DFT results

Cs2MoC2O4S5 (space group Pna21); DFT-r2SCAN; m_h* (∥ c) 6.4 mₑ; m_h* (∥ b) 26 mₑ; hole effective mass along [100] 46 mₑ
Ba4CaZr5O15 (space group P4/mmm); DFT-r2SCAN; m* of holes parallel to the (001) plane 2.0 mₑ; m_h* (∥ c) 7.8 mₑ
Sr2LaCu3O6 (space group P4/mmm); DFT-r2SCAN; m* of holes parallel to the (001) plane 3.5 mₑ
YAl3O6 (space group C2/c); DFT-r2SCAN; hole eff. mass (37° from c) 1.6 mₑ; m_h* (∥ b) 5.2 mₑ; m* of holes at 37° from the normal to (100) 6.9 mₑ
LiCdCoF6 (space group C2/c); r2SCAN+U; m*_h (21° off [10−1]) 2.2 mₑ; m*_h (13° off [101]) 6.4 mₑ; m_h* (∥ b) 14 mₑ
Tl2Ni3F8 (space group C2/m); r2SCAN+U; effective mass of holes at 2° to the a-axis 1.6 mₑ; m_h* (∥ b) 4.7 mₑ; hole mass 2° off the ab-plane normal 7.5 mₑ
C4H9Li2MoNO9 (space group C2/m); r2SCAN+U+rVV10; hole eff. mass (5° from c) 2.4 mₑ; m* of holes at 5° from the normal to (100) 12 mₑ
NaLi2Rh3O6 (space group C2/m); DFT-r2SCAN; m_h* (∥ b) 4.2 mₑ; hole mass 25° off the ab-plane normal 5.8 mₑ; m*_h (2° off [10−1]) 15 mₑ